Computed values

When NiCoAl (space group #216) is calculated with PBE (remark: doubtful), the net magnetization is 0.37 Bohr magnetons per atom.
When TiCo2Bi (space group Fm-3m) (on the lattice of TiCo2Sn) is calculated with PBEsol, the net magnetization is 0.00 Bohr magnetons per atom.
When HfVN2 (space group P-3m1) is calculated with AM05, the net magnetization is 0.24 Bohr magnetons per atom.
When Co₃Cu₃Cd₂N₂ (space group #115) (+2.4% equibiaxial strain in (001), other strain components zero) is calculated with PBE, the net magnetization is 0.23 Bohr magnetons per atom.
When Mn₆AgZnN₂ (space group #123) (+3% uniaxial strain parallel to [110]) is calculated with RPBE, the net magnetization is 1.16 Bohr magnetons per atom.
When Fe₂Pt₃Co₃ (space group #99) is calculated with PBEsol, the net magnetization is 1.45 Bohr magnetons per atom.
When K₂NiGeO₄ (space group #7) is calculated with r2SCAN, the net magnetization is 0.25 Bohr magnetons per atom.
We ran PBE+U on V4Co3AgO12 (space group C2/m) and found that its net magnetization is 0.10 Bohr magnetons per atom.
We ran PBEsol on BaMnPd₂ (space group #123) and found that its net magnetization is 1.13 Bohr magnetons per atom.
We ran PBE on Co₂Au (space group #139) and found that its net magnetization is 1.15 Bohr magnetons per atom.
When FeNiB₂ (space group #119) is calculated with LDA, the net magnetization is 0.23 Bohr magnetons per atom.
We ran AM05 on KLaRu2O6 (space group P4/mmm) (+3.6% shear strain between [110] and [001]) (remark: doubtful) and found that its net magnetization is 0.00 Bohr magnetons per atom.